| Compound | Case | Theory | Remark | Result |
|---|---|---|---|---|
| amorphous In-Ga-Zn oxide (In:Ga:Zn = 2:3:1) | O atom (neighbours Ga at 1.83 Å (which has 5 O), Ga at 1.96 Å (5 O), In at 2.26 Å (5 O)), defect-free, quenched sample 1, rearranged to a lower form, 1 eV broadening, energy scale calibrated to ZnO's measured peak | r2SCAN with half a core hole | such values missed their lab check; a learned potential made the glass | photon energy at which the O K-edge absorption cross section first reaches 0.25 Mb 531.68 eV; E_centroid (O K-edge XAS, 528–548 eV) 538.72 eV; E_peak (O K-edge XAS, peak 1 of 2) 534.3 eV; hν at the 2nd of 2 O K-edge absorption maxima 539.5 eV |
| underdense amorphous InGaZnO₄ of density 4.75 g/cm³ | O atom (neighbours Zn at 1.89 Å (which has 4 O), Zn at 1.92 Å (4 O), In at 2.03 Å (6 O)), defect-free, quenched sample 7, 1 eV broadening, energy scale calibrated to ZnO's measured peak | r2SCAN with half a core hole | such values missed their lab check; a learned potential made the glass | photon energy at which the O K-edge absorption cross section first reaches 0.25 Mb 531.33 eV; E_centroid (O K-edge XAS, 528–548 eV) 538.78 eV; E_peak (O K-edge XAS, peak 1 of 3) 536.3 eV; hν at the 2nd of 3 O K-edge absorption maxima 539.2 eV; energy position of peak 3 of 3 in the O K-edge absorption spectrum 545.8 eV |
| amorphous In-Ga oxide (In:Ga = 1:5) | O atom (neighbours Ga at 1.87 Å (which has 4 O), Ga at 1.89 Å (5 O), Ga at 1.99 Å (5 O)), defect-free, quenched sample 5, 1 eV broadening, energy scale calibrated to ZnO's measured peak | r2SCAN with half a core hole | such values missed their lab check; a learned potential made the glass | photon energy at which the O K-edge absorption cross section first reaches 0.25 Mb 532.75 eV; E_centroid (O K-edge XAS, 528–548 eV) 539.53 eV; E_peak (O K-edge XAS, peak 1 of 3) 534.7 eV; hν at the 2nd of 3 O K-edge absorption maxima 539.6 eV; energy position of peak 3 of 3 in the O K-edge absorption spectrum 546.1 eV |
| amorphous 3:1:2 indium-gallium-zinc oxide | O atom (neighbours Zn at 1.98 Å (which has 4 O), Zn at 2.08 Å (4 O), In at 2.14 Å (6 O), In at 2.16 Å (6 O)), defect-free, quenched sample 6, 1 eV broadening, energy scale calibrated to ZnO's measured peak | r2SCAN with a full core hole | such values missed their lab check; a learned potential made the glass | photon energy at which the O K-edge absorption cross section first reaches 0.25 Mb 532.01 eV; E_centroid (O K-edge XAS, 528–548 eV) 538.18 eV; E_peak (O K-edge XAS, peak 1 of 3) 533.8 eV; hν at the 2nd of 3 O K-edge absorption maxima 535.4 eV; energy position of peak 3 of 3 in the O K-edge absorption spectrum 538.8 eV |
| a-In-Ga-O (cation ratio In:Ga = 1:2) | O atom (of a hydroxyl; neighbours Ga at 1.85 Å (which has 4 O), In at 2.15 Å (6 O); H at 0.974 Å; 0.97 Å from the defect) at interstitial H (charge +1; as a hydroxyl; nearest metals Ga at 2.4 Å, In at 2.6 Å, In at 2.7 Å, In at 3.0 Å and Ga at 3.1 Å), 1 eV broadening, energy scale calibrated to ZnO's measured peak | r2SCAN with a full core hole | such values missed their lab check; a learned potential made the glass | photon energy at which the O K-edge absorption cross section first reaches 0.25 Mb 534.01 eV; E_centroid (O K-edge XAS, 528–548 eV) 539.50 eV; photon energy at the only peak of the oxygen K-edge X-ray absorption spectrum 537.8 eV |
| amorphous 1:2:1 indium-gallium-zinc oxide | O atom (neighbours Ga at 1.82 Å (which has 4 O), Ga at 1.87 Å (4 O), In at 2.27 Å (6 O); 2.66 Å from the defect) at an O vacancy (charge +2; the missing O was bonded to 2 Ga and 1 Zn; nearest metals Ga at 2.5 Å, Zn at 2.7 Å, Ga at 2.7 Å, Ga at 2.9 Å and Ga at 3.1 Å), 1 eV broadening, energy scale calibrated to ZnO's measured peak | LAK with a full core hole on r2SCAN geometries | such values missed their lab check; a learned potential made the glass | photon energy at which the O K-edge absorption cross section first reaches 0.25 Mb 532.24 eV; E_centroid (O K-edge XAS, 528–548 eV) 538.09 eV; E_peak (O K-edge XAS, peak 1 of 2) 534.0 eV; hν at the 2nd of 2 O K-edge absorption maxima 537.1 eV |
| amorphous In-Ga oxide (In:Ga = 2:1) | O atom (neighbours In at 2.06 Å (which has 5 O), In at 2.15 Å (6 O), In at 2.20 Å (6 O), In at 2.36 Å (6 O)), defect-free, quenched sample 3, 1 eV broadening, energy scale calibrated to ZnO's measured peak | LAK with a full core hole on r2SCAN geometries | such values missed their lab check; a learned potential made the glass | photon energy at which the O K-edge absorption cross section first reaches 0.25 Mb 531.27 eV; E_centroid (O K-edge XAS, 528–548 eV) 538.19 eV; E_peak (O K-edge XAS, peak 1 of 3) 533.0 eV; hν at the 2nd of 3 O K-edge absorption maxima 535.5 eV; energy position of peak 3 of 3 in the O K-edge absorption spectrum 538.9 eV |
| a-Ga-Zn-O (cation ratio Ga:Zn = 5:1) | O atom (neighbours Ga at 1.85 Å (which has 4 O), Ga at 1.92 Å (4 O), Ga at 1.99 Å (4 O); 2.22 Å from the defect) at an O vacancy (charge +2; the missing O was bonded to 4 Ga; nearest metals Ga at 1.9 Å, Ga at 2.1 Å, Ga at 2.2 Å, Ga at 2.4 Å and Ga at 3.6 Å), 1 eV broadening, energy scale calibrated to ZnO's measured peak | r2SCAN with half a core hole | such values missed their lab check; a learned potential made the glass | photon energy at which the O K-edge absorption cross section first reaches 0.25 Mb 532.78 eV; E_centroid (O K-edge XAS, 528–548 eV) 538.96 eV; E_peak (O K-edge XAS, peak 1 of 2) 534.6 eV; hν at the 2nd of 2 O K-edge absorption maxima 537.9 eV |
| amorphous 1:4:1 indium-gallium-zinc oxide | O atom (neighbours Ga at 1.84 Å (which has 4 O), Zn at 1.88 Å (4 O), Ga at 1.93 Å (5 O)), defect-free, quenched sample 4, 1 eV broadening, energy scale calibrated to ZnO's measured peak | LAK with a full core hole on r2SCAN geometries | such values missed their lab check; a learned potential made the glass | photon energy at which the O K-edge absorption cross section first reaches 0.25 Mb 532.64 eV; E_centroid (O K-edge XAS, 528–548 eV) 538.85 eV; E_peak (O K-edge XAS, peak 1 of 4) 534.1 eV; hν at the 2nd of 4 O K-edge absorption maxima 537.6 eV; energy position of peak 3 of 4 in the O K-edge absorption spectrum 540.8 eV; E_peak (O K-edge XAS, peak 4 of 4) 546.3 eV |
| a-Ga-Zn-O (cation ratio Ga:Zn = 1:2) | O atom (neighbours Ga at 1.81 Å (which has 4 O), Zn at 1.94 Å (4 O), Zn at 2.02 Å (4 O), Zn at 2.21 Å (4 O)), defect-free, quenched sample 4, 1 eV broadening, energy scale calibrated to ZnO's measured peak | r2SCAN with a full core hole | such values missed their lab check; a learned potential made the glass | photon energy at which the O K-edge absorption cross section first reaches 0.25 Mb 532.24 eV; E_centroid (O K-edge XAS, 528–548 eV) 538.70 eV; E_peak (O K-edge XAS, peak 1 of 3) 535.1 eV; hν at the 2nd of 3 O K-edge absorption maxima 537.4 eV; energy position of peak 3 of 3 in the O K-edge absorption spectrum 541.8 eV |
| a-In-Zn-O (cation ratio In:Zn = 1:3) | O atom (neighbours Zn at 1.96 Å (which has 4 O), Zn at 2.00 Å (4 O), Zn at 2.01 Å (4 O), In at 2.37 Å (6 O)), defect-free, quenched sample 6, 1 eV broadening, energy scale calibrated to ZnO's measured peak | LAK with a full core hole on r2SCAN geometries | such values missed their lab check; a learned potential made the glass | photon energy at which the O K-edge absorption cross section first reaches 0.25 Mb 531.63 eV; E_centroid (O K-edge XAS, 528–548 eV) 538.49 eV; E_peak (O K-edge XAS, peak 1 of 3) 533.5 eV; hν at the 2nd of 3 O K-edge absorption maxima 536.5 eV; energy position of peak 3 of 3 in the O K-edge absorption spectrum 546.1 eV |
| a-In-Zn-O (cation ratio In:Zn = 2:1) | O atom (neighbours Zn at 2.00 Å (which has 4 O), Zn at 2.02 Å (5 O), In at 2.11 Å (6 O), In at 2.19 Å (6 O)), defect-free, quenched sample 1, 1 eV broadening, energy scale calibrated to ZnO's measured peak | LAK with a full core hole on r2SCAN geometries | such values missed their lab check; a learned potential made the glass | photon energy at which the O K-edge absorption cross section first reaches 0.25 Mb 531.46 eV; E_centroid (O K-edge XAS, 528–548 eV) 538.44 eV; E_peak (O K-edge XAS, peak 1 of 3) 532.7 eV; hν at the 2nd of 3 O K-edge absorption maxima 536.4 eV; energy position of peak 3 of 3 in the O K-edge absorption spectrum 540.1 eV |
| a-In-Zn-O (cation ratio In:Zn = 1:2) | O atom (neighbours Zn at 1.98 Å (which has 4 O), Zn at 2.04 Å (4 O), Zn at 2.06 Å (4 O), In at 2.17 Å (6 O)), defect-free, quenched sample 7, 1 eV broadening, energy scale calibrated to ZnO's measured peak | r2SCAN with half a core hole | such values missed their lab check; a learned potential made the glass | photon energy at which the O K-edge absorption cross section first reaches 0.25 Mb 531.68 eV; E_centroid (O K-edge XAS, 528–548 eV) 538.50 eV; E_peak (O K-edge XAS, peak 1 of 2) 537.5 eV; hν at the 2nd of 2 O K-edge absorption maxima 543.9 eV |
| a-Ga-Zn-O (cation ratio Ga:Zn = 1:5) | O atom (neighbours Ga at 1.90 Å (which has 4 O), Zn at 1.96 Å (4 O), Zn at 1.98 Å (4 O), Zn at 2.36 Å (5 O)), defect-free, quenched sample 4, 1 eV broadening, energy scale calibrated to ZnO's measured peak | r2SCAN with a full core hole | such values missed their lab check; a learned potential made the glass | photon energy at which the O K-edge absorption cross section first reaches 0.25 Mb 532.42 eV; E_centroid (O K-edge XAS, 528–548 eV) 538.43 eV; E_peak (O K-edge XAS, peak 1 of 2) 534.4 eV; hν at the 2nd of 2 O K-edge absorption maxima 542.5 eV |
| a-Ga-Zn-O (cation ratio Ga:Zn = 2:1) | O atom (neighbours Ga at 1.86 Å (which has 4 O), Zn at 2.03 Å (4 O), Zn at 2.05 Å (4 O), Zn at 2.11 Å (5 O)), defect-free, quenched sample 5, 1 eV broadening, energy scale calibrated to ZnO's measured peak | r2SCAN with half a core hole | such values missed their lab check; a learned potential made the glass | photon energy at which the O K-edge absorption cross section first reaches 0.25 Mb 532.41 eV; E_centroid (O K-edge XAS, 528–548 eV) 539.04 eV; E_peak (O K-edge XAS, peak 1 of 2) 535.3 eV; hν at the 2nd of 2 O K-edge absorption maxima 538.4 eV |
| a-In-Zn-O (cation ratio In:Zn = 5:1) | O atom (neighbours In at 2.14 Å (which has 6 O), In at 2.14 Å (5 O), Zn at 2.15 Å (5 O), In at 2.25 Å (6 O)), defect-free, quenched sample 6, 1 eV broadening, energy scale calibrated to ZnO's measured peak | r2SCAN with a full core hole | such values missed their lab check; a learned potential made the glass | photon energy at which the O K-edge absorption cross section first reaches 0.25 Mb 531.48 eV; E_centroid (O K-edge XAS, 528–548 eV) 538.28 eV; E_peak (O K-edge XAS, peak 1 of 3) 533.2 eV; hν at the 2nd of 3 O K-edge absorption maxima 539.2 eV; energy position of peak 3 of 3 in the O K-edge absorption spectrum 546.5 eV |
| amorphous 10:1:1 indium-gallium-zinc oxide | O atom (neighbours In at 2.15 Å (which has 5 O), In at 2.17 Å (6 O), In at 2.20 Å (6 O), In at 2.24 Å (6 O)), defect-free, quenched sample 7, 1 eV broadening, energy scale calibrated to ZnO's measured peak | r2SCAN with half a core hole | such values missed their lab check; a learned potential made the glass | photon energy at which the O K-edge absorption cross section first reaches 0.25 Mb 531.29 eV; E_centroid (O K-edge XAS, 528–548 eV) 538.42 eV; E_peak (O K-edge XAS, peak 1 of 3) 533.3 eV; hν at the 2nd of 3 O K-edge absorption maxima 535.6 eV; energy position of peak 3 of 3 in the O K-edge absorption spectrum 539.8 eV |
| a-Ga-Zn-O (cation ratio Ga:Zn = 1:1) | O atom (neighbours Ga at 1.83 Å (which has 5 O), Zn at 1.96 Å (4 O), Zn at 1.98 Å (4 O)), defect-free, quenched sample 3, 1 eV broadening, energy scale calibrated to ZnO's measured peak | r2SCAN with a full core hole | such values missed their lab check; a learned potential made the glass | photon energy at which the O K-edge absorption cross section first reaches 0.25 Mb 532.02 eV; E_centroid (O K-edge XAS, 528–548 eV) 538.62 eV; E_peak (O K-edge XAS, peak 1 of 3) 534.1 eV; hν at the 2nd of 3 O K-edge absorption maxima 537.3 eV; energy position of peak 3 of 3 in the O K-edge absorption spectrum 546.0 eV |
| amorphous In-Ga-Zn oxide (In:Ga:Zn = 2:1:1) | O atom (neighbours Ga at 1.85 Å (which has 3 O), Zn at 1.93 Å (5 O), In at 2.07 Å (5 O); 2.33 Å from the defect) at an O vacancy (charge 0; the missing O was bonded to 1 In and 2 Ga; nearest metals Ga at 1.1 Å, Ga at 1.7 Å, In at 2.6 Å, In at 3.0 Å and Zn at 3.3 Å), 1 eV broadening, energy scale calibrated to ZnO's measured peak | r2SCAN with half a core hole | such values missed their lab check; a learned potential made the glass | photon energy at which the O K-edge absorption cross section first reaches 0.25 Mb 530.71 eV; E_centroid (O K-edge XAS, 528–548 eV) 539.05 eV; E_peak (O K-edge XAS, peak 1 of 5) 531.5 eV; hν at the 2nd of 5 O K-edge absorption maxima 534.7 eV; energy position of peak 3 of 5 in the O K-edge absorption spectrum 536.9 eV; E_peak (O K-edge XAS, peak 4 of 5) 539.2 eV |
| amorphous In-Ga oxide (In:Ga = 3:1) | O atom (neighbours Ga at 1.90 Å (which has 5 O), In at 2.12 Å (5 O), In at 2.18 Å (6 O)), defect-free, quenched sample 8, 1 eV broadening, energy scale calibrated to ZnO's measured peak | r2SCAN with half a core hole | such values missed their lab check; a learned potential made the glass | photon energy at which the O K-edge absorption cross section first reaches 0.25 Mb 531.75 eV; E_centroid (O K-edge XAS, 528–548 eV) 538.53 eV; E_peak (O K-edge XAS, peak 1 of 3) 534.1 eV; hν at the 2nd of 3 O K-edge absorption maxima 536.2 eV; energy position of peak 3 of 3 in the O K-edge absorption spectrum 539.5 eV |
| a-In-Zn-O (cation ratio In:Zn = 1:5) | O atom (neighbours Zn at 1.91 Å (which has 4 O), Zn at 1.93 Å (4 O), In at 2.02 Å (5 O)), defect-free, quenched sample 6, 1 eV broadening, energy scale calibrated to ZnO's measured peak | r2SCAN with a full core hole | such values missed their lab check; a learned potential made the glass | photon energy at which the O K-edge absorption cross section first reaches 0.25 Mb 531.33 eV; E_centroid (O K-edge XAS, 528–548 eV) 538.77 eV; E_peak (O K-edge XAS, peak 1 of 4) 533.9 eV; hν at the 2nd of 4 O K-edge absorption maxima 537.4 eV; energy position of peak 3 of 4 in the O K-edge absorption spectrum 539.1 eV; E_peak (O K-edge XAS, peak 4 of 4) 546.5 eV |
| amorphous 4:2:3 indium-gallium-zinc oxide | O atom (of those within 4 Å) whose 1s level changes most at an O vacancy (charge 0) | r2SCAN with a full core hole | such values missed their lab check; a learned potential made the glass; some sites may ionize in a larger cell; some sites include a lasting rearrangement of the glass | O K-edge onset (σ = 0.25 Mb, 1 eV broadening, calibrated to expt. ZnO peak, avg. of 23 sites) 531.46 eV; O K-edge onset (σ = 0.25 Mb, 1 eV broadening, calibrated to expt. ZnO peak, min. of 23 sites) 530.71 eV; max E_onset of the O K edge (23 sites, σ_abs = 0.25 Mb, broadening 1 eV, aligned to exp. ZnO peak) 532.35 eV; standard deviation (1σ) of the O K-edge absorption onset over 23 sites 0.43 eV; 3-site average of the K-shell photoabsorption threshold E_th of O in a coordination environment of 2 In, 1 Ga and 1 Zn (0.25 Mb crossing, 1 eV smearing, calibrated to the experimental ZnO peak position) 531.80 eV; ⟨E_onset⟩ of O K-edge XAS over the 4 sites bound to 3 In and 1 Zn (σ = 0.25 Mb, 1 eV smearing, energy scale set by the measured ZnO peak) 531.28 eV |
| amorphous 1:1:4 indium-gallium-zinc oxide | O atom (of a hydroxyl; neighbours Zn at 1.99 Å (which has 4 O), In at 2.17 Å (6 O), Ga at 2.27 Å (5 O); H at 0.982 Å; 0.98 Å from the defect) at interstitial H (charge +1; as a hydroxyl; nearest metals Zn at 2.3 Å, Ga at 2.6 Å, Ga at 2.7 Å, In at 2.9 Å and Zn at 2.9 Å), 1 eV broadening, energy scale calibrated to ZnO's measured peak | r2SCAN with a full core hole | such values missed their lab check; a learned potential made the glass | photon energy at which the O K-edge absorption cross section first reaches 0.25 Mb 533.71 eV; E_centroid (O K-edge XAS, 528–548 eV) 539.42 eV; E_peak (O K-edge XAS, peak 1 of 3) 536.1 eV; hν at the 2nd of 3 O K-edge absorption maxima 538.5 eV; energy position of peak 3 of 3 in the O K-edge absorption spectrum 543.1 eV |